Calculated properties

PBE+D3(BJ) predicts that PtSnS2Se2 (Pm, No. 6) (+1.5% (001) biaxial strain) has a longest Pt–X distance (X = first-shell neighbor) of 2.515 Å and an ε_⊥ (normal to the (001) plane) of -2.974 %. PBEsol gives Ni8PtFe3 (Pmmm, No. 47) (-3% (001) biaxial strain) a longest Pt–X distance (X = first-shell neighbor) of 2.582 Å and an ε_⊥ (normal to the (001) plane) of 3.438 %.